Calculated properties

Crystal	Space group	Case	Method	Remark	Energy of formation [eV]
PtPd6Ag	P4/mmm, #123	neutral Pt-on-Pd antisite (Pt_Pd) (next to 2 Ag, 8 Pd and 2 Pt), 32-atom supercell, elemental reference states	PET-MAD-S 1.6 (machine-learned potential)	-	-0.1
Co8Ni	I4/mmm, #139	neutral Co-site vacancy (V_Co) (next to 10 Co and 2 Ni), 27-atom cell, Co-rich growth conditions	r2SCAN meta-GGA	-	1.7
Sr3Ni3Ga4	R3m, #160	neutral Ga-site vacancy (V_Ga) (6-fold site), 30-atom supercell, elemental reference states	DFT (PBEsol)	-	1.8
MgPt2Ga	P4/mmm	neutral Mg-on-Pt antisite, 32-atom cell, from the pure elements	r2SCAN+SOC	doubtful: it includes the strain energy of another functional's geometry	1.4
In4Ga2PAs5	C2, #5	neutral Ga-site vacancy (V_Ga), 36-atom supercell, elemental reference states	HSE06 hybrid DFT	doubtful: it includes the strain energy of another functional's geometry	4.3
ScIn2GaO6	Cm, #8	neutral In-site vacancy (V_In) (site 2 of 2), 30-atom supercell, elemental reference states	r2SCAN meta-GGA	-	8.6
TaMo2ReSe8	Pmm2, #25	neutral Se-site vacancy (V_Se) (next to 2 Mo and 1 Re), 24-atom supercell, elemental reference states	rVV10	-	2.4
VRhSb	F-43m, #216	neutral Sb-on-Rh antisite (Sb_Rh), 24-atom supercell, elemental reference states	HSE06 hybrid DFT	doubtful: it includes the strain energy of another functional's geometry	2.2
AsP3	R3, #146	neutral P-site vacancy (V_P), 36-atom cell, As-rich growth conditions	SCAN+rVV10	doubtful: it includes the strain energy of another functional's geometry	2.2
Sr4SnP	P4/mmm, #123	neutral P-site vacancy (V_P), 24-atom supercell, elemental reference states	r2SCAN+SOC	doubtful: it includes the strain energy of another functional's geometry	4.1
TaSnS2Se2	P-3m1, #164	neutral Ta-site vacancy (V_Ta), 24-atom supercell, elemental reference states	MACE-MPA-0 (machine-learned potential)	doubtful: it includes the strain energy of another functional's geometry	2.7
HfZrO4	I41md	neutral O vacancy (site 1 of 5), 24-atom cell, from the pure elements	optB86b-vdW	doubtful: it includes the strain energy of another functional's geometry	6.3
V2W3CN4	P3m1, #156	neutral C-site vacancy (v_C), 40-atom supercell, elemental reference states	PET-OMat-S (machine-learned potential)	-	2.1
NiAu2In	P4/mmm	neutral Ni-on-In antisite, 32-atom cell, from the pure elements	r2SCAN meta-GGA	-	0.9
Fr2AsCl5	I4mm, #107	neutral Cl-site vacancy (V_Cl) (site 1 of 2), 32-atom supercell, elemental reference states	HSE06 hybrid DFT	doubtful: it includes the strain energy of another functional's geometry	1.8
Sc4Ir2PdZn	R-3m	neutral Pd-on-Zn antisite, 32-atom cell, from the pure elements	HSE06 hybrid DFT	doubtful: it includes the strain energy of another functional's geometry	-1.3